With r2SCAN, we obtain for cubic As4SiS8 in F-43m (at 1 GPa) a volume of 21.8 Å³ per atom.